Simulation summary

- orthorhombic NiCo₂Si₆(1 0 0) surface [Immm], 3.8 Å thick: vdW-DF-cx near-Fermi-level density of states (DOS, window half-width ≈ 0.2 eV) 0.543 states/eV per atom
- monoclinic Pd₇Se₂(0 1 0) surface [P2₁/c], 8.0 Å thick: DFT-LDA near-Fermi-level density of states (DOS, window half-width ≈ 0.2 eV) 0.682 states/eV per atom